{"compound": "Nb₂VMo", "space_group": "Fm3̄m", "system": "neutral Nb-on-Mo antisite defect (Nb_Mo), 32-atom supercell, elemental reference states", "method": "LDA", "remark": "doubtful: it includes the strain energy of another functional's geometry", "formation energy [eV]": 0.3}